First-principles data

We ran DFT (r2SCAN) on K5Na3Ta3Nb5O24 [#1] and found that its shear modulus is 48 GPa and its Young's modulus is 130 GPa.
When Be deposited on In2AsP(001) is calculated with r²SCAN with HSE06 band edges (remark: this method failed a lab check: a barrier's change between two contacts on one III–V crystal; this method failed a lab check: a barrier's change between two nitrides or other such compounds on Si or Ge), the electron barrier is -0.282 eV and the hole barrier is 1.03 eV.
When Sr in the Cu matrix (T = 600 K) is calculated with DFT (r2SCAN), the free energy of segregation to grain boundaries is -1.96 eV, the segregation energy at the deepest site is -2.33 eV and the volume added per dissolved atom is 20.6 Å³.
When orthorhombic NiSi(001) deposited on cubic Sc2O3(110) is calculated with r²SCAN+rVV10 with HSE06 band edges (remark: this method failed a lab check: a barrier's change between two metals on one substrate), the electron barrier is 1.40 eV and the hole barrier is 4.28 eV.
When 2L-CrCuP2Se6 is calculated with r²SCAN+rVV10 (remark: this method failed a lab check: work of separation), the work of separation is 0.270 J/m².
We ran r²SCAN+rVV10 on a tetragonal Ca4Sb2O(001)/tetragonal BaTiO3(100) stack and found that its work of separation is 0.956 J/m², its shortest distance across is 2.37 Å and its interface dipole is -0.0470 eV.
When an orthorhombic CaCl2(010)/tetragonal CuGaSe2(101) stack is calculated with r²SCAN+rVV10, the work of separation is 0.455 J/m², the shortest distance across is 2.29 Å and the interface dipole is 0.478 eV.
We ran r²SCAN+rVV10 on Ni(001) deposited on X2 oxyorthosilicate-structured Y2SiO5(−111) (remark: this method failed a lab check: a work of adhesion's change between two substrates) and found that its work of separation is 1.43 J/m², its work of adhesion (at most twice the metal's surface energy) is 1.43 J/m² and its contact angle is 121 degrees.
We ran r²SCAN+rVV10 on a cubic LaAlO3(110)/perovskite CaSnO3(010) stack and found that its work of separation is 2.01 J/m², its shortest distance across is 1.88 Å and its interface dipole is 0.0382 eV.
We ran r²SCAN+rVV10 with HSE06 band edges on monolayer α-In2Se3 (octahedral In down) on Pt(111) (remark: the sheet didn't stay whole; this method failed a lab check: a barrier's change between two contacts, against spectra) and found that its electron barrier is -0.105 eV and its hole barrier is 1.64 eV.
We ran r²SCAN+rVV10 on Fm-3m Pt(100) on P42/mnm CrO2(110), fit 4 and found that its work of separation is 1.95 J/m², its shortest distance across is 1.95 Å and its contact potential is -0.272 eV.
We ran HSE06+SOC on a ZnO/Mg0.25Cd0.125Zn0.625O heterostructure on a (0001) ZnO substrate (remark: this method failed a lab check: barrier for holes) and found that its hole barrier from the first layer into the second is 0.214 eV.
When a L12 ScRh3(100)/α-Pt2Si(112) stack, fit 3 is calculated with r²SCAN+rVV10, the work of separation is 3.94 J/m², the shortest distance across is 2.28 Å and the contact potential is -0.846 eV.
When Zn(0001) deposited on Al2O3(11−20) (corundum type) is calculated with r²SCAN+rVV10, the spacing is 2.27 Å.
When a tetragonal BaO2(001)/rock-salt CdO(100) stack is calculated with r²SCAN+rVV10, the work of separation is 0.599 J/m², the shortest distance across is 2.70 Å and the interface dipole is -0.424 eV.
When trigonal La2O3(0001) covered by trigonal Rb2PtC2(11-20), fit 3 is calculated with r²SCAN+rVV10 with HSE06 band edges, the valence offset (film less substrate) is 2.12 eV and the conduction offset (film less substrate) is -1.66 eV.